Computed values

[r2SCAN+rVV10] Cs2PdI6 (I4/mmm): formation energy per atom = -0.93 eV per atom
[DFT-PBE] gahnite (zinc aluminate): formation energy per atom = -2.60 eV per atom [lab value: formation enthalpy -2067 kJ/mol (cubic)]
[DFT (r2SCAN)] NaTa2NbO6 (Immm), spin-restricted: formation energy per atom = -2.79 eV per atom
[hybrid DFT (HSE06)] barium tungsten oxide (P4/nbm): formation energy per atom = -2.64 eV per atom [lab value: BaWO4 (I41/a): formation enthalpy -407.7 kcal/mol (298 K)]
[DFT (r2SCAN)] K2ZnGe3 (P6/mmm): formation energy per atom = -0.20 eV per atom
[r2SCAN+rVV10] KYTe2 (R-3m): formation energy per atom = -1.67 eV per atom
[DFT-PBEsol] HfAuIn (F-43m): formation energy per atom = -0.44 eV per atom
[DFT (r2SCAN)] YFeO2 (R-3m): formation energy per atom = -2.54 eV per atom
[r2SCAN+D4] Ge2H3Br2 (R3): formation energy per atom = -0.17 eV per atom
[DFT (r2SCAN)] CaPd3Si2 (P6/mmm): formation energy per atom = -0.75 eV per atom
[DFT-PBE] PdBi (R-3m): formation energy per atom = -0.11 eV per atom
[r2SCAN+rVV10] CsTlO2 (P63/mmc): formation energy per atom = -1.15 eV per atom